Simulation summary

- Pm-3m MgPd(111) on P-3m1 NiTe2(0001), fit 2: r2SCAN+rVV10 work of separation 1.67 J/m², shortest distance across 2.59 Å, contact potential -0.248 eV
- SnO2(100) (P42/mnm) with an AgScO2(01-12) (R-3m) overlayer, lattice match 3: r2SCAN+rVV10 work of separation 1.62 J/m², shortest distance across 2.08 Å, interface dipole -1.78 eV
- Th(100) (Fm-3m) with a MgCu2(100) (Fd-3m) overlayer: r2SCAN+rVV10 work of separation 2.64 J/m², shortest distance across 2.75 Å, contact potential 0.691 eV
- F-43m ZnS(110) on Pa-3 ZnSe2(110): r2SCAN+rVV10 work of separation 0.563 J/m², shortest distance across 2.28 Å, interface dipole -0.0864 eV